Simulation summary

1. monoclinic PtPdGeSi (No. 6), iridium at the platinum position (site 2 of 2), 1 out of 8: PBEsol substitution energy 0.0 eV
2. trigonal ordered Sn0.125Si0.375Ge0.5 (No. 156), bismuth at the germanium position (site 3 of 4), 1 out of 16: PBE (remark: doubtful: it includes the strain energy of another functional's geometry) substitution energy 1.3 eV
3. CuAu-ordered In0.5Ga0.5P (No. 115), cadmium at the gallium position, 1 out of 8: MACE-MPA-0 (machine-learned potential) substitution energy 0.5 eV
4. orthorhombic CaIrO3 (No. 63), tantalum at the iridium position, 1 out of 6: PET-OMat-S (machine-learned potential) substitution energy -6.6 eV
5. trigonal GaAl5N5P (No. 156), cadmium at the aluminum position (site 2 of 5), 1 out of 15: LDA substitution energy 2.9 eV
6. delafossite AgInO2 (No. 166), lead at the indium position, 1 out of 7: PBE (remark: doubtful: it includes the strain energy of another functional's geometry) substitution energy 1.6 eV
7. monoclinic ordered InSe0.25S0.75 (No. 6), nitrogen at the selenium position, 1 out of 4: r2SCAN substitution energy 3.2 eV
8. BaSrHfTiO6 (I-4), Ta substituting for Ti, 1 in 4: PBEsol substitution energy 0.9 eV
9. ZnAl2 (Immm), Ge substituting for Al, 1 in 18: PBEsol (remark: doubtful) substitution energy 0.2 eV
10. Be2Si2As3P (Pm), Sb substituting for Si (next to 2 As and 2 P), 1 in 8: PBEsol substitution energy 1.2 eV
11. GaAlNP (Pm), C substituting for N (next to 3 Al and 1 Ga), 1 in 8: MACE-MPA-0 (machine-learned potential) substitution energy 2.0 eV
12. orthorhombic Hf3AlN (No. 63), carbon at the nitrogen position, 1 out of 6: PBEsol substitution energy 2.0 eV
13. rhombohedral ordered Sn0.2Si0.8C (No. 160), germanium at the silicon position (site 4 of 4), 1 out of 16: optB88-vdW (remark: doubtful: it includes the strain energy of another functional's geometry) substitution energy 1.3 eV
14. rh-In2O3, silicon at the indium position, 1 out of 12: PBEsol substitution energy -1.4 eV
15. KNaTa2O6 (P4/mmm), W substituting for Ta, 1 in 6: PBE substitution energy 2.9 eV
16. rhombohedral FeNiAs4 (No. 166), silicon at the arsenic position (4-fold site), 1 out of 16: PBEsol substitution energy -0.3 eV